Simulation summary

Sn3GeO8 (Cmmm, No. 65), +2% axial strain in the [010] direction
functional: r²SCAN+rVV10
hole effective mass (harmonic mean over directions): 1.486 mₑ

Ta2S5 (Pmmn, No. 59)
functional: PBEsol
remark: doubtful
hole effective mass (harmonic mean over directions): 1.364 mₑ

Sn2Si3O10 (C2, No. 5)
functional: PBE
remark: doubtful: it relaxed to a cell whose proportions differ from the given one's by over 8%
hole effective mass (harmonic mean over directions): 2.942 mₑ

Y2BiTaO7 (Imma)
functional: PBE
hole effective mass (harmonic mean over directions): 2.551 mₑ